Calculated properties

HSE06 predicts that Zn$_\text{Ga}$-V$_\text{As}$ in GaAs (net spin 0 μB at charge +2 and 1 μB at charge +1) (remark: one charge is never the lowest (negative U); such values missed their lab check) has a relaxation energy (charge +2, from the geometry of charge +1) of 0.59 eV, a Huang Rhys factor (charge +2, from the geometry of charge +1) of 46, an effective phonon energy (charge +2, along the +2/+1 configuration coordinate) of 12 meV, a relaxation energy (charge +1, from the geometry of charge +2) of 0.38 eV, a Huang Rhys factor (charge +1, from the geometry of charge +2) of 32 and an effective phonon energy (charge +1, along the +2/+1 configuration coordinate) of 12 meV.
rev-vdW-DF2 gives Al(N(CH3)2)2F adsorbed on Al-terminated D023-ZrAl3(110) a shortest bond from adsorbate Al to surface Al of 2.74 Å, a shortest bond from adsorbate Al to surface Zr of 2.80 Å, a shortest bond from adsorbate N to surface Al of 2.10 Å, a shortest bond from adsorbate F to surface Al of 1.92 Å, a longest Al-N bond length within the adsorbate of 1.97 Å and a C-N bond length within the adsorbate of 1.48 Å.
r2SCAN+rVV10 predicts that the etch step (*Ge)2(*GeI)GeI + HI(g) → (*Ge)(*GeI)GeI2 + *GeH (HI breaking the Ge-Ge back bond) on I/Ge(100)-(2×1) with I-Ge-Ge-I dimers (1.28 nm² cell) (remark: its k-points omit Γ, so the gap may be too wide) has a highest occupied level of the slab (before the step, relative to vacuum) of -5.54 eV and a lowest unoccupied level of the slab (before the step, relative to vacuum) of -4.41 eV.
rev-vdW-DF2 gives an ordered monolayer of the aminosilane C10H16F9NSi (O-H* + R-SiMe2(NMe2) → O-SiMe2R* + HNMe2, R = 1H,1H,2H,2H-perfluorohexyl) on hydroxylated α-Al$_{2}$O$_{3}$(0001) (15.3 bridging OH/nm²) (2.56 molecules per nm², 2 per cell) (remark: this kind of calculation missed its lab check; such changes were mostly too negative) a change in work function on coating (the step in the vacuum level, with no band bending) of 1.19 eV.
r2SCAN-D4/SMD//B3LYP-D4 predicts that the oxidative reaction of the HO$_{2}$⁻ ion with the Ge–Ge linkage of GeH$_{2}$(GeH$_{3}$)–GeH$_{3}$ (a molecular model of germanium) in aqueous medium (2 further explicit waters, etchant at 1 mol/L, one-step oxidation) (remark: this method missed its lab check) has a Gibbs energy of the reactant complex relative to the separated reactants (25 °C) of 27.2 kJ/mol, a Gibbs energy of the transition state relative to the separated reactants (2 Ge-O bonds form, Ge-Ge breaks, O-O breaks and H transfer, 25 °C) of 78.3 kJ/mol and a Gibbs energy of the product complex relative to the separated reactants (25 °C) of -315.9 kJ/mol.
PBEsol gives scandium-vacancy-assisted migration of scandium-site calcium in cubic Sc$_{2}$O$_{3}$ (Ia-3) (path: the lowest for long-range travel, charge -4) (remark: the pair may not be bound; a rival form or path lies close; not checked against measurements) a migration volume (positive if pressure raises the barrier) of 0.8 Å³, a slope of the migration barrier with tensile biaxial strain in the (001) plane (minimum over orientations) of -79 meV/%, a slope of the migration barrier with tensile biaxial strain in the (001) plane (maximum over orientations) of 48 meV/%, a slope of the migration barrier with tensile strain under uniaxial stress along [110] (minimum over orientations) of -58 meV/% and a slope of the migration barrier with tensile strain under uniaxial stress along [110] (maximum over orientations) of 94 meV/%.
(RPA+rSE)@PBEsol//r2SCAN+rVV10 predicts that the reaction 1/2 Br2(g) → Br(surface) on Br-covered InP(110) at a coverage of 8.2 Br atoms/nm², starting from the clean surface (1.47 nm² cell) (remark: r2SCAN+rVV10 missed its lab check on metals; a rebuilt layer, which a real surface needn't reach) has a mean reaction energy (from zero up to this coverage) of -1.51 eV.
r2SCAN on HSE06 geometries predicts that S$_\text{O}$-W$_\text{Hf}$ in monoclinic HfO$_{2}$ (charge +1, spin 1/2, on the O site with 4 Hf at a mean 2.20 Å, about C1 symmetry, nucleus: Hf with 7 O at 2.03 to 2.25 Å, 3.27 Å from the atom with the most spin, mean of 2 alike) has a net spin on the atom (in its Voronoi cell) of 0.007 electrons.